DFT results

We ran TPSS on a neutral arsenic antisite on the antimony site (AsSb) in Al4 As1 Sb3 [No. 215] (32-atom cell, μ$_{i}$ = μ$_{i}$(pure element)) (remark: doubtful: it includes the strain energy of another functional's geometry) and found that its formation energy is -0.56 eV.
When the (11-20) surface of sudburyite (PdSb) [P63/mmc] (8.2 Å film) is calculated with SevenNet-0 (machine-learned potential), the surface energy γ is 0.57 J/m^2.
When the t-hafnium oxide (100) surface (d$_{slab}$ = 5.3 Å) is calculated with DFT-PBEsol, the surface energy γ is 1.91 J/m^2.
We ran PBE+D3(BJ) on Mo1 S4 Zr1 [No. 187] and found that its C$_{33}$ is 57.94 GPa and its C$_{44}$ is 8.44 GPa.
We ran DFT-PBEsol on the magnesium metagermanate ilmenite (0001) surface (d$_{slab}$ = 13.8 Å) and found that its nearest-neighbor distance averaged over all atoms is 1.906 angstrom, its film thickness measured between the outermost atomic centers is 12.01 angstrom and its shortest nearest-neighbor distance is 1.857 angstrom.
We ran WC on the Li2 Nb1 O6 Ta1 (11-20) surface [No. 148] (d$_{slab}$ = 10.4 Å) and found that its electron affinity χ is 3.67 eV.
When Ga2Al2As3P [Fmm2] is calculated with GFN1-xTB (tight binding), the shear sound speed (polycrystalline) is 2.754 km s⁻¹ and the elastic-constant Debye temperature T$_{D}$ is 324.1 K.
When the (100) surface of rutile SnO2 [P42/mnm] (9.5 Å film) is calculated with DFT-HSE06, the computed band-gap energy is 3.05 eV. Experiment gives bulk SnO2 (rutile, P42/mnm) a band gap of 3.5 eV.